Calculated properties

With r²SCAN, we obtain for the Σ5 (310)[001] symmetric tilt grain boundary in CsCl-type NiAl (pulled along its normal at 0 K with the lateral lattice held, 112-site bicrystal 5.7 Å across at its narrowest with boundaries 13 Å apart, 450 eV cutoff, strain counted from the clean bicrystal's length) (remark: not fully relaxed) a largest void radius at 24% strain (measured to the nearest nucleus) of 3.3 Å and a largest lateral slip between neighbouring atoms at 24% strain of 2.7 Å.
Calculations on an O atom (of a hydroxyl; neighbours Zn at 2.01 Å (which has 4 O), Zn at 2.08 Å (4 O), Zn at 2.14 Å (5 O); H at 0.974 Å; 0.97 Å from the defect) at interstitial H (charge +1; as a hydroxyl; nearest metals Zn at 2.5 Å, Zn at 2.5 Å, Zn at 2.5 Å, Zn at 2.6 Å and Zn at 2.8 Å) in amorphous In-Ga-Zn-O (In:Ga:Zn = 5:1:6) with LAK with a full core hole on r2SCAN geometries (remark: such values missed their lab check; a learned potential made the glass; includes a lasting rearrangement of the glass) yield a ΔE_onset (O K-edge XAS, relative to the same atom without the defect) of 1.80 eV and an O K-edge XANES centroid shift (same atom, with defect minus without) of 0.92 eV.
With r2SCAN+rVV10, we obtain for a top Ga atom (originally bonded to 3 O) carrying 1 hfac (the surface has 1 H on its O atoms) on unmodified β-Ga2O3(010) surface (lateral cell area of 1.37 nm²) (remark: a state may be metastable; the surface is metastable, as it has a lower form) a Ga atom outward displacement of 0.12 Å.
Calculations on the breaking by HF2⁻ in the presence of NH4⁺, in water, of the Si-Si bond of a corner Si(OH)-Si on a ten-atom silicon cage capped with H (a (111)-face cluster model of silicon) (3 extra explicit H2O, [preassociated etchant] = 1 M, associative mechanism) with r2SCAN-D4/SMD//B3LYP-D4 (remark: this method missed its lab check; no saddle was found, so a constrained structure stands in for it) yield a G_rel(TS2) for Si-Si scission and H transfer (T = 25 °C, isolated reactants = 0) of 72.3 kJ mol⁻¹.